{"formula": "a-InGaZnO4 (low density, 5.53 g/cc)", "case": "O atom (neighbours Ga at 1.86 Å (which has 4 O), Zn at 1.93 Å (4 O), In at 2.05 Å (5 O)), defect-free, quenched sample 3, 1 eV broadening, energy scale calibrated to ZnO's measured peak", "xc": "r2SCAN with half a core hole", "remark": "not checked against measurements; a learned potential made the glass", "O K-edge XAS peak cross-section (1st of 2 peaks) [Mb]": 0.99, "O K-edge absorption cross section at the 2nd of 2 peaks [Mb]": 0.49}
{"formula": "aqueous cleavage of the Si-O bond of Si(OH)3-OH by NH2OH (by its O)", "case": "3 further explicit waters, etchant at 1 mol/L, associative path", "xc": "PBE0-D3(BJ)/SMD//B3LYP-D4", "remark": "this method missed its lab check", "ΔG of the reactant complex vs. separated reactants (25 °C) [kJ mol⁻¹]": 13.7, "ΔG‡(TS1) vs. separated reactants (Si–O formation, 25 °C) [kJ mol⁻¹]": 50.2, "free-energy difference at 25 °C (first intermediate, an adduct, minus separated reactants) [kJ mol⁻¹]": 40.1, "free energy of the hydrogen-transfer transition state TS2 with respect to the isolated reactants at 25 °C [kJ mol⁻¹]": 70.5, "ΔG of the second intermediate vs. separated reactants (adduct, 25 °C) [kJ mol⁻¹]": 69.8, "ΔG of the product complex vs. separated reactants (25 °C) [kJ mol⁻¹]": 24.6}
{"formula": "gas-phase reaction Li(EtCp) → Li + EtCp", "xc": "ωB97M-V//PBE0-D3(BJ)", "remark": "not checked against measurements", "bond-breaking enthalpy at 298 K [kJ mol⁻¹]": 348.8, "ΔG (298 K, 1 bar) [kJ mol⁻¹]": 308, "ΔG (500 K, 1 bar) [kJ mol⁻¹]": 280, "ΔG (700 K, 1 bar) [kJ mol⁻¹]": 252}
{"formula": "N2(ads) on surface-fluorinated monoclinic-phase ZrO2(-111) with 18.0 F per 100 Å²", "case": "coverage 0.75 per nm², intact", "xc": "r2SCAN+rVV10", "remark": "the surface is metastable, as it has a lower form", "surface preparation energy (distortion to the adsorption geometry) [eV]": 0.06, "energy cost of distorting the adsorbate from its free geometry to its adsorbed geometry [eV]": 0.00, "adsorbate-surface interaction energy E_int at the adsorbed geometry [eV]": -0.29, "nonlocal vdW term of the adsorption energy [eV]": -0.13, "adsorption-induced change in zero-point energy [eV]": 0.04, "largest harmonic wavenumber of the adsorbed species [1/cm]": 2439}
{"formula": "AlIr", "sg": "Pm-3m", "case": "isolated [110] nanowire with a diameter of 0.57 nm, made, 8 atoms per repeat, as Al4Ir4", "xc": "RPBE on rescaled r2SCAN geometries", "smeared DOS at EF (Fermi level inside the gap) [states/(eV atom)]": 0.0964}
{"formula": "reaction Ti(N(CH3)2)3Cp(g) + 13/2 [AlH(CH3)2]2(g) → Al3Ti(s) + Al(CH3)2Cp(g) + 9 Al(CH3)3(g) + 3 HCN(g) + 19/2 H2(g)", "xc": "rev-vdW-DF2", "remark": "this method missed its lab check, putting depositions too far uphill", "ΔE_rxn (electronic) [eV]": 10.56, "free energy change of the reaction at 200 °C, 1 bar of each gas [eV]": -1.44, "free energy change of the reaction at 300 °C, 1 bar of each gas [eV]": -3.61, "free energy change of the reaction at 400 °C, 1 bar of each gas [eV]": -5.80}
{"formula": "free pair of neutral helium and antimony atoms", "case": "lowest electronic state found, relative to the separate atoms", "xc": "scalar-relativistic CCSD(T)", "remark": "not checked against measurements", "V(r = 0.35 Å) [eV]": 615.4, "V(r = 0.4 Å) [eV]": 437.1, "V(r = 0.45 Å) [eV]": 320.0, "V(r = 0.5 Å) [eV]": 241.0, "V(r = 0.6 Å) [eV]": 145.7, "V(r = 0.7 Å) [eV]": 91.85}
{"formula": "zinc blende SiGe", "case": "Fe_Si, an ordered alloy, net spin 4 μB at charge 0 and 5 μB at charge -1", "xc": "r2SCAN", "remark": "the spin is unsure; depends on the cell's size; this method missed its lab check", "ε(-1/0) − Ev [eV]": 0.18, "Ec − ε(-1/0) [eV]": 0.59}
{"formula": "elemental silicon", "sg": "P63/mmc", "case": "Bi-on-Si substitutional defect at the (0001)-plane I3 (T2) SF, charge +1", "xc": "PBEsol on rescaled r2SCAN geometries (VASP)", "remark": "not checked against measurements", "E_seg at the site nearest the fault plane, negative for binding [eV]": -0.015}
{"formula": "ruthenium (0001) bearing a complete H adlayer in the fcc positions", "case": "Zr atom (in C11H24N3Zr, which has no bond to the surface; bonded to 3 N and 5 C) of reacted ZrCp(NMe2)3 (turned into C11H24N3Zr (with H from the slab, with no bond to the surface)), coverage 0.99 per nm²", "xc": "PBEsol ΔSCF on r2SCAN+rVV10 geometries", "remark": "not checked against measurements; other products may be lower; a charge-transfer final state, so the main line may lie higher; less sure for a transition metal in a compound", "core-level Zr 3d5/2 binding-energy shift (relative to Zr bonded to 3 N and 5 C in gaseous ZrCp(NMe2)3, after adding the adsorbate-free surface's work function) [eV]": 0.81}
{"formula": "titanium disilicide", "sg": "Fddd", "case": "S_i diffusion, at rest S takes a site of Si and pushes that atom out, with a the shortest axis and c the longest, in the fastest direction, along [001], under 1 bar each of H2S and H2, as if the solution stayed dilute and no compound formed", "xc": "RPBE + harmonic transition-state theory on rescaled r2SCAN geometries and vibrations", "remark": "not checked against measurements", "log10 permeability in atoms/(m·s) at 100 °C": -32.1, "log10 permeability in atoms/(m·s) at 400 °C": -8.9, "log10 permeability in atoms/(m·s) at 800 °C": 2.0}
{"formula": "bare TiN(100)", "case": "MoO2Cl2 adsorbed on a full inhibitor layer of butylamine (bound by BuNH2 → C4H10N* + ½ H2; 5.6 per nm²), 1.78 nm² cell, gas at 10 Pa", "xc": "transition-state theory on r2SCAN+rVV10", "remark": "not checked against measurements; it binds more strongly between the inhibitors; with estimated vibrations", "log10 θeq of the intact molecule at 400 °C, neglecting reactions": -8.5}